Computed values

CaPd₂Sn, slab cut parallel to the (001) plane, about 11 Å thick (on the ordered crystal's own axes), with Cd for the outermost Ca
functional: DFT (PBEsol)
density of states within about 0.2 eV of the Fermi level: 0.498 states/eV per atom

rutile tin(IV) oxide, Ge replacing O (GeO), 6.25% Ge
functional: DFT (r2SCAN)
lattice constant a: 4.906 Å
lattice constant c: 3.277 Å
mean distance from the doped site to its 3 nearest neighbours: 2.432 Å
change in volume per atom: 8.152 %

Mg2Cd3HgS6 (Cm), Bi substituting for S (next to 3 Cd and 1 Mg), 1 in 18
functional: hybrid DFT (HSE06)
net spin moment of the cell: 1 μB
largest spin moment on one atom: 0.320 μB

Ta₂TiO₆ (P4₂/mnm)
functional: hybrid DFT (HSE06)
remark: doubtful: it includes the strain energy of another functional's geometry
formation energy: -2.89 eV/atom

Sc3NiPtCu3 (P-62c)
functional: DFT (PBEsol)
density of states within about 0.4 eV of the Fermi level: 0.719 states/eV per atom
energy of mixing from Sc3Ni2Cu3 and Sc3Pt2Cu3 in the P-62m structure: 10.37 meV/atom

KTaO3 (C2/m), Ti substituting for Ta (5-fold site), 25% Ti
functional: DFT (r2SCAN)
lattice constant a: 9.650 Å
lattice constant b: 8.370 Å
lattice constant c: 7.815 Å
mean distance from the doped site to its 5 nearest neighbours: 1.930 Å
change in volume per atom: -0.728 %

Co₄NiAl₅(110) surface (P4/mmm), 6.0 Å film
functional: MACE-MPA-0 (machine-learned potential)
surface energy: 1.97 J/m2

V₁₀Ge₇ (P3̄1m), neutral native Ge interstitial (Geᵢ), 34-atom cell, V-rich
functional: vdW-DF3-opt2
remark: doubtful: it includes the strain energy of another functional's geometry
formation energy: 1.61 eV